| compound | space group | case | theory | mean distance to the nearest neighbour [Å] | shortest distance from H to its first shell of neighbours [Å] | longest distance from H to its first shell of neighbours [Å] |
|---|---|---|---|---|---|---|
| Na4H3F | P4/mmm | +0.75% shear strain between [110] and [001] | GGA-PBEsol | 2.349 | 2.350 | 2.407 |